Computed values

| formula | space group | functional | lowest zone-center optical phonon frequency (negative if imaginary) [1/cm] |
|---|---|---|---|
| tetragonal PdMnYSi2 | I-4m2 | PET-OMat-S (machine-learned potential) | 132.4 |